Calculated properties

[r2SCAN+rVV10] 2H-tungsten(IV) selenide, neutral vacant Se site (Va_{Se}), Se-rich limit, 24-atom supercell (remark: doubtful: it includes the strain energy of another functional's geometry): E_f = 3.2 eV
[PBE+D3(BJ)] TiMoSe2Te2 (P3m1), neutral vacant Te site (Va_{Te}) (next to 3 Ti), 24-atom host supercell, chemical potentials taken from the elemental phases: E_f = 1.2 eV
[PBE+D3(BJ)] GeSiCSn (P3m1), neutral Ge-on-Si antisite (Ge_{Si}), 36-atom host supercell, chemical potentials taken from the elemental phases (remark: doubtful: it includes the strain energy of another functional's geometry): E_f = 0.4 eV
[DFT (PBEsol)] InGa2AlSb4 (P1), neutral Ga interstitial (Ga_{i}), 32-atom host supercell, chemical potentials taken from the elemental phases (remark: doubtful): E_f = 1.3 eV
[rev-vdW-DF2] Ge2Y2Te5 (P-3m1), neutral vacant Te site (Va_{Te}) (next to 3 Ge and 3 Y), 36-atom host supercell, chemical potentials taken from the elemental phases (remark: doubtful): E_f = 2.7 eV
[PET-MAD-S 1.6 (machine-learned potential)] Cd2Sn2SSe3 (R3m), neutral vacant Cd site (Va_{Cd}) (next to 3 S and 3 Se), 32-atom host supercell, chemical potentials taken from the elemental phases: E_f = 1.1 eV
[MACE-MPA-0 (machine-learned potential)] ScIn4GaN6 (C2/m), neutral vacant N site (Va_{N}) (next to 1 Ga, 3 In and 2 Sc), 24-atom host supercell, chemical potentials taken from the elemental phases: E_f = 1.8 eV
[PET-OMAD-S+D3(BJ) (machine-learned potential)] In4Se3S (P3m1), neutral In interstitial (In_{i}), 32-atom host supercell, chemical potentials taken from the elemental phases: E_f = 1.3 eV
[r2SCAN meta-GGA] TaNb2W4Al (P4/mmm), neutral Ta-on-W antisite (Ta_{W}), 32-atom host supercell, chemical potentials taken from the elemental phases: E_f = -0.2 eV
[DFT (PBEsol)] hafnium zirconate (Pc), neutral vacant O site (Va_{O}) (site 2 of 4), 24-atom host supercell, chemical potentials taken from the elemental phases: E_f = 6.3 eV
[DFT (PBE)] SnGeO4 (Pmn21), neutral O vacancy (next to 3 Sn), 24-atom cell, from the pure elements: E_f = 3.7 eV
[DFT-LDA] Zn2Sn3O8 (P63mc), neutral vacant Zn site (Va_{Zn}) (4-fold site), 26-atom host supercell, chemical potentials taken from the elemental phases (remark: doubtful: it includes the strain energy of another functional's geometry): E_f = 6.0 eV
[DFT (PBEsol)] LaY2LuO6 (Pm), neutral vacant O site (Va_{O}) (next to 2 La and 2 Y), 30-atom host supercell, chemical potentials taken from the elemental phases: E_f = 6.6 eV
[DFT (PBEsol)] Ta2TiC3 (Immm), neutral H interstitial, 30-atom cell, from the pure elements: E_f = 1.7 eV
[DFT (PBEsol)] SnSSe (Imma), neutral Sn-on-Se antisite (Sn_{Se}), 24-atom host supercell, chemical potentials taken from the elemental phases: E_f = 0.9 eV
[PET-MAD-S 1.6 (machine-learned potential)] A15 Ti3Ir (Pm-3n), neutral vacant Ti site (Va_{Ti}), Ti-rich limit, 32-atom supercell: E_f = 2.4 eV